Computed values

1. orthorhombic Mg2VO2(BO3) (Pbam): r2SCAN+U and HSE06 maximum polar LO phonon wavenumber 1371 1/cm
2. orthorhombic Mg14ZnFeO16 (Pmmm): r2SCAN+U and HSE06 maximum polar LO phonon wavenumber 706 1/cm
3. triclinic BaAg2SnTeSe3 (P1): r2SCAN and r2SCAN+rVV10 maximum polar LO phonon wavenumber 245 1/cm
4. orthorhombic CoGa2O4 (Imma): r2SCAN+U and PBEsol+U maximum polar LO phonon wavenumber 704 1/cm
5. tetragonal CrMoO4 (I4_1md): r2SCAN+U and HSE06 maximum polar LO phonon wavenumber 787 1/cm
6. triclinic InAsO4·H2O (P-1): r²SCAN maximum polar LO phonon wavenumber 3435 1/cm
7. monoclinic BaV(PO4)2 (C2/m): r2SCAN+U and HSE06 maximum polar LO phonon wavenumber 1176 1/cm
8. monoclinic Na2LiAlF6 (P2_1/c): r²SCAN maximum polar LO phonon wavenumber 699 1/cm
9. rhombohedral MgCrTi(PO4)3 (R3c): r2SCAN+U and HSE06 maximum polar LO phonon wavenumber 1286 1/cm
10. monoclinic ordered CaSe0.2S0.8 (C2/m): r²SCAN maximum polar LO phonon wavenumber 338 1/cm
11. triclinic SrGeO3 (P-1): r²SCAN maximum polar LO phonon wavenumber 856 1/cm
12. SnO2 (Pbcn): r²SCAN maximum polar LO phonon wavenumber 745 1/cm
13. CoC4N6 (Pnnm): r2SCAN and HSE06 maximum polar LO phonon wavenumber 2340 1/cm
14. cubic ZnCoFe4O8 (F-43m): r2SCAN+U and HSE06 maximum polar LO phonon wavenumber 643 1/cm
15. monoclinic MnIn2Zr2S6 (C2/m): r2SCAN and PBEsol+U (remark: has imaginary modes) maximum polar LO phonon wavenumber 332 1/cm
16. K2V3O8 fresnoite: r2SCAN+U and HSE06 maximum polar LO phonon wavenumber 1050 1/cm
17. monoclinic Zn(HSO4)2 (P2_1/c): r²SCAN maximum polar LO phonon wavenumber 3272 1/cm
18. hexagonal Cs6K3AlSb4 (P6_3/mmc): r2SCAN and r2SCAN+rVV10 maximum polar LO phonon wavenumber 305 1/cm
19. Na2CS3 (C2/c): r²SCAN maximum polar LO phonon wavenumber 936 1/cm
20. orthorhombic PbNi(SeO3)2 (Cmc2_1): r2SCAN+U and HSE06 maximum polar LO phonon wavenumber 821 1/cm
21. orthorhombic CaTm2S4 (Pnma): r²SCAN maximum polar LO phonon wavenumber 343 1/cm
22. rhombohedral CaLaAsSe (R3m): r2SCAN and r2SCAN+rVV10 maximum polar LO phonon wavenumber 248 1/cm
23. SrZrSi2O7 (P21/c): r²SCAN maximum polar LO phonon wavenumber 1118 1/cm
24. monoclinic Sr2Hf3S8 (C2/m): r2SCAN and r2SCAN+rVV10 maximum polar LO phonon wavenumber 363 1/cm
25. r-BS (R-3m): r2SCAN and r2SCAN+rVV10 maximum polar LO phonon wavenumber 707 1/cm
26. α-quartz-type FePO4 (P3_121): r2SCAN+U and HSE06 maximum polar LO phonon wavenumber 1175 1/cm
27. rhombohedral Ca3MgMnO6 (R-3c): r2SCAN+U and HSE06 maximum polar LO phonon wavenumber 705 1/cm
28. monoclinic Zn2V3O8 (C2/m): r2SCAN+U and HSE06 maximum polar LO phonon wavenumber 825 1/cm
29. Ba4CaS5 (R-3m): r2SCAN and r2SCAN+rVV10 maximum polar LO phonon wavenumber 287 1/cm
30. orthorhombic LaAuS2 (Pnnm): r2SCAN and r2SCAN+rVV10 maximum polar LO phonon wavenumber 341 1/cm
31. monoclinic ScWN3 (P2_1/m): r²SCAN maximum polar LO phonon wavenumber 977 1/cm
32. orthorhombic Na3MoO3N (Pmn2_1): r²SCAN maximum polar LO phonon wavenumber 1018 1/cm